{"compound": "I-covered Ru(0001) at a coverage of 5.3 I atoms/nm², starting from the clean surface", "system": "reaction 1/2 I2(g) → I(surface), in-plane supercell area: 0.76 nm2", "method": "r²SCAN+rVV10", "remark": "this method missed its lab check", "mean differential reaction energy over the range from zero to this coverage [eV]": -2.80, "average ΔE of reaction over the coverage range from 4.0 per nm² to the present coverage [eV]": -2.84}
{"compound": "gaseous SbMe2(NEtMe)", "system": "name: (ethylmethylamido)dimethylantimony", "method": "ωB97X-D3(BJ)", "net Hirshfeld charge on the Sb atom [e]": 0.33, "least positive Hirshfeld charge on one methyl ligand [e]": -0.10, "most positive Hirshfeld partial charge among the CH3 ligands [e]": -0.09, "Hirshfeld charge of the ethylmethylamido group [e]": -0.15}
{"compound": "Al2O3 film on the Si(001) substrate", "system": "O atom (bonded to 3 Al at 1.79 to 1.93 Å; 2.5 Å from the defect's centre; 4.6 Å into the amorphous Al2O3 from the interface) at an O vacancy (charge 0; 4.3 Å into the amorphous Al2O3 from the interface) in a stack", "method": "PBEsol ΔSCF on HSE06 geometries", "remark": "atoms' shifts narrowly missed their lab check; one small model of the interface", "O 1s core-level shift with respect to the mean binding energy in the interior of a-Al2O3 without the defect [eV]": -0.40, "ΔE_init(O 1s) relative to the mean binding energy inside defect-free a-Al2O3 [eV]": -0.01, "O 1s binding energy shift arising from final-state effects, relative to the average line inside the amorphous Al2O3 in the absence of the defect [eV]": -0.39}
{"compound": "short-circuited capacitor of tetragonal P4mm KNbO3(001) with Ir-terminated IrAl(001) electrodes", "system": "16 cation planes thick, ending in NbO2 below and KO above, CsCl-type IrAl strained to fit the film, abrupt single-domain model, polarized toward the top interface, reached by spontaneous reversal from the opposite polarity, planes counted from the interface that the polarization points away from", "method": "r²SCAN+rVV10", "remark": "not checked against measurements; the electrode is strained by up to 6.1%", "mean QTAIM charge of the cations in cation plane 1 [e]": 2.58, "mean QTAIM charge of the cations in cation plane 2 [e]": 0.83, "mean QTAIM charge of the cations in cation plane 3 [e]": 2.85, "mean QTAIM charge of the cations in cation plane 4 [e]": 0.83, "mean QTAIM charge of the cations in cation plane 5 [e]": 2.85, "mean QTAIM charge of the cations in cation plane 6 [e]": 0.83}
{"compound": "otherwise clean Ge(001)-2×1", "system": "reaction Si2H5* → SiH2* + SiH3* (decomposition of an adsorbed fragment; the group's SiH3 moves to a surface Ge atom that is three or more bonds from its site, and its Si atom bonds to a surface Ge atom that is two bonds from its site) at the two atoms of one dimer (Ge-Si2H5 and Ge-H), 2.56 nm² cell", "method": "transition-state theory on r²SCAN+rVV10", "remark": "this method missed its lab check on barriers; a higher saddle may lie on the way; a lower path may exist; a state with two lone dangling bonds may have a lower, spin-polarized form; other bonds change too; the reference surface relaxed to a lower form", "log10 of the rate coefficient for crossing the barrier, in s⁻¹, at 300 °C": -6.3, "log10 of the rate coefficient for crossing the barrier, in s⁻¹, at 400 °C": -3.5, "log10 of the rate coefficient for crossing the barrier, in s⁻¹, at 500 °C": -1.5}
{"compound": "hydrogen-passivated Si(100)-2×1 surface with a single H on every dimer atom", "system": "adsorbed product of the step Si-H* + Sb(NMe2)3 → Si-Sb(NMe2)2* + HNMe2, 0.85 nm⁻² coverage", "method": "r²SCAN on r²SCAN+rVV10 geometries", "remark": "the product may have lower forms", "adsorbate-induced vacuum level shift relative to the adsorbate-free surface [eV]": -0.32}
{"compound": "α-aluminum(III) oxide", "system": "Si-for-Al substitution, total spin moment of 1 μB in the -2 charge state and 0 μB in the -3 charge state", "method": "DD-r²SCAN", "remark": "one vibration describes it poorly; such barriers missed their lab check, and real ones can be far lower", "classical electron capture barrier at charge -2 from the configuration coordinate diagram [eV]": 0.21, "Eb (Marcus), electron capture, q = -2 [eV]": 0.15}
{"compound": "the reaction Al(C2H5)3* → Al(C2H5)2* + C2H5* on Al/Sc-terminated Al3Sc(111) precovered with 5.2 C2H5 per nm²", "system": "1.16 nm² cell", "method": "harmonic transition-state theory on RPBE//rev-vdW-DF2", "remark": "the layer rearranges into a higher form than its reference, and a lower one may exist; may be too fast, as any rise to the separated fragments isn't counted; the reactant is unbound in this method, so this means little", "log10 of the forward rate coefficient in s⁻¹ at 200 °C": -28.6, "log10 of the forward rate coefficient in s⁻¹ at 300 °C": -21.9, "log10 of the forward rate coefficient in s⁻¹ at 400 °C": -17.3}